According to rev-vdW-DF2, Ir(hfac)(CO) adsorbed on Ir(211) (hfac: hexafluoroacetylacetonate) has a shortest adsorbate-surface Ir-Ir bond length of 2.61 Å, a minimum adsorbate–surface O–Ir distance of 1.98 Å, a minimum adsorbate–surface C–Ir distance of 2.14 Å, an intra-adsorbate Ir–C bond length of 1.88 Å, a longest C-O bond length in the adsorbate of 1.38 Å and a maximum C-C bond length within the adsorbate of 1.56 Å.